Calculated properties

When Zn on Al's site near the interface of amorphous Al2O3 on amorphous In3GaZn2O8 (0.3 Å into the amorphous In3GaZn2O8 from interface 1, at a site bonded to 5 O) is calculated with TASK (remark: one site in one model; shallow levels aren't counted), the most stable defect charge state with the Fermi energy at the amorphous In3GaZn2O8 valence-band edge is 0.00 e and the stable charge q with the Fermi energy at the amorphous In3GaZn2O8 conduction-band edge is -1 e.